First-principles data

Q: What does r²SCAN+U+rVV10 give for TiLiCl3 (R3c)?
A: The largest atomic moment is 1.57 μB, the magnetisation is 0.23 T and the lead of parallel spins over the best other order is 3 meV per magnetic atom.

Task: estimate the HSE06 result for PtPb2I6 (P2_1/c).
Answer: calculated band gap 1.78 eV

Task: estimate the r2SCAN result for CuScC (Pnma).
Answer: volume 11.4 Å³/atom

Task: estimate the r2SCAN result for double perovskite InBa2SbO6 (nonmagnetic calculation).
Answer: calculated band gap 1.66 eV

Task: estimate the r2SCAN result for FePO4 (P2).
Answer: formation energy -2.08 eV/atom
Experiment gives FePO4 (phase not stated) a formation enthalpy of -299.6 kcal/mol (298 K).

Task: estimate the r2SCAN result for Y2Pt3Zn14 (R-3m).
Answer: volume 15.8 Å³/atom

Task: estimate the r²SCAN+rVV10 result for Cu4NaSi2 (R-3m).
Answer: density 5.19 g/cm³, energy above competing phases 105 meV/atom, cohesive energy 3.87 eV/atom and states at Fermi level 0.48 per eV per atom

Q: What does HSE06 give for Cs2LiSbF6 (P4/nmm)?
A: The calculated band gap is 6.23 eV.